compound & case & method & remark & vertical position of the middle anion relative to the mean of the two metal heights (positive up) at s = 0.29 Å [Å] & vertical position of the middle anion relative to the mean of the two metal heights (positive up) at s = 0.59 Å [Å] & vertical position of the middle anion relative to the mean of the two metal heights (positive up) at s = 0.88 Å [Å] & vertical position of the middle anion relative to the mean of the two metal heights (positive up) at s = 1.19 Å [Å] & vertical position of the middle anion relative to the mean of the two metal heights (positive up) at s = 1.49 Å [Å] & vertical position of the middle anion relative to the mean of the two metal heights (positive up) at s = 1.8 Å [Å] \\
\hline
monolayer In2Te3 in the α-In2Se3 structure & concerted switching at fixed lattice vectors, initial configuration with the CN = 4 metal below and the CN = 6 metal above, s the path length through all atomic coordinates & r2SCAN+rVV10 & not checked against measurements & 0.46 & 0.43 & 0.40 & 0.35 & 0.29 & 0.22 \\